| formula | space group | theory | mean atomic volume [Å3/atom] |
|---|---|---|---|
| Ga$_{2}$Al$_{3}$Sb$_{2}$P$_{3}$ | No. 8 | N12 | 23 |